| compound | system | functional | remark | ΔE_vac relative to the adsorbate-free surface [eV] |
|---|---|---|---|---|
| amorphous Al2O3 with a surface OH density of 7.2 nm⁻² | intact adsorbed HfI4, coverage 0.90 × 10¹⁴ cm⁻² | r²SCAN on r²SCAN+rVV10 geometries | one small patch, and a learned potential made the glass; the surface is metastable, as it has a lower form; a bond of the surface opens | 1.74 |
| amorphous SiO2 with 4.1 OH per nm² | intact adsorbed Mo(NMe2)4, coverage 0.69 per nm² | r²SCAN on r²SCAN+rVV10 geometries | one small patch, and a learned potential made the glass; the surface is metastable, as it has a lower form; at best metastable, as a reacted form is lower | -0.83 |
| bare monoclinic HfO2(-111) | intact adsorbed EtSH, coverage 0.76 per nm² | r²SCAN on r²SCAN+rVV10 geometries | at best metastable, as a reacted form is lower | -0.34 |
| Si(100)-(2×1):Cl with Cl–Si–Si–Cl dimers | reacted 3-hexyne (turned into C6H10Cl (with Cl from the slab, on Si)), coverage 0.85 × 10¹⁴ cm⁻² | r²SCAN on r²SCAN+rVV10 geometries | other products may be lower | -0.75 |